Simulation summary

Calculations on a surface Hf atom (bonded to 5 F and 2 O, and to O of the adsorbate; 1.0 Å below the adsorbate-free surface's top heavy atom) beside intact adsorbed SiMe3(OMe) on fluorinated monoclinic HfO2(-111), with 18.3 F per nm² (coverage 0.76 per nm²) with r2SCAN ΔSCF on r2SCAN+rVV10 geometries (remark: its lab check passed, but had no case like this; the surface is metastable, as it has a lower form; a bond of the surface opens; less sure for a transition metal in a compound) yield a ΔBE_initial(Hf 4f7/2) vs. substrate peak of 1.67 eV.